{"compound": "baddeleyite-type hafnium(IV) oxide", "system": "Co at an interstitial site, total magnetization (μB): 1 for q = +2, 2 for q = +1", "method": "DD-r²SCAN", "remark": "a lower electronic state was found; such values missed their lab check", "lattice relaxation energy in charge state +2, starting from the relaxed structure of charge state +1 [eV]": 1.31, "dimensionless Huang–Rhys coupling constant S for the defect relaxing in charge state +2 from its charge +1 geometry": 26, "accepting-mode phonon energy ħΩ for charge state +2, along the +2/+1 configuration coordinate [meV]": 46, "lattice relaxation energy in charge state +1, starting from the relaxed structure of charge state +2 [eV]": 1.34, "dimensionless Huang–Rhys coupling constant S for the defect relaxing in charge state +1 from its charge +2 geometry": 29, "accepting-mode phonon energy ħΩ for charge state +1, along the +2/+1 configuration coordinate [meV]": 42}
{"compound": "diamond cubic Si", "space_group": "Fd-3m", "system": "vacancy of Si next to a vacancy of Si, net spin 1 μB at charge -1 and 0 μB at charge -2", "method": "r2SCAN meta-GGA", "remark": "the spin is unsure; may be a broken-symmetry spin state; such values missed their lab check", "lattice relaxation energy in charge state -1, starting from the relaxed structure of charge state -2 [eV]": 0.11, "dimensionless Huang–Rhys coupling constant S for the defect relaxing in charge state -1 from its charge -2 geometry": 9.2, "accepting-mode phonon energy ħΩ for charge state -1, along the -1/-2 configuration coordinate [meV]": 11, "lattice relaxation energy in charge state -2, starting from the relaxed structure of charge state -1 [eV]": 0.13, "dimensionless Huang–Rhys coupling constant S for the defect relaxing in charge state -2 from its charge -1 geometry": 9.6, "accepting-mode phonon energy ħΩ for charge state -2, along the -1/-2 configuration coordinate [meV]": 14}